GGA-PBEsol predicts that rhombohedral ordered Mg0.25Cd0.5Zn0.25Se (R3m) has a bulk modulus of 53 GPa.

MACE-MPA-0 (machine-learned potential) gives orthorhombic IrTiO4 (Cmmm) a bulk modulus of 207 GPa.

MACE-MPA-0 (machine-learned potential) predicts that cubic RuTiTe (F-43m) (same cell size and shape as TiFeTe) has a bulk modulus of 304 GPa.

GFN1-xTB (tight binding) gives Cu7Zn (P2/m) a bulk modulus of 53 GPa.

MACE-MPA-0 (machine-learned potential) gives trigonal SbB5N6 (P3m1) a bulk modulus of 289 GPa.

GGA-PBE predicts that orthorhombic NiCoF4 (Cmmm) has a bulk modulus of 105 GPa.

SevenNet-0 (machine-learned potential) gives CaCdSi2O6 (C2/c) a bulk modulus of 91 GPa.

In experiments on SiC (β (cubic), F-43m), the bulk modulus is 224 GPa. GGA-PBE gives hexagonal SiC (P-6m2) a bulk modulus of 192 GPa.

GGA-PBEsol gives rhombohedral ordered Sc0.5In0.5N (R-3m) a bulk modulus of 196 GPa.

MACE-MPA-0 (machine-learned potential) predicts that Ca2RuH6 (Fm-3m) has a bulk modulus of 54 GPa.

SevenNet-l3i5 (machine-learned potential) predicts that tetragonal ordered Cs0.5K0.5SnBr3 (P4/mmm) has a bulk modulus of 19 GPa.

SevenNet-l3i5 (machine-learned potential) gives orthorhombic AlCuAg2 (Pmm2) a bulk modulus of 102 GPa.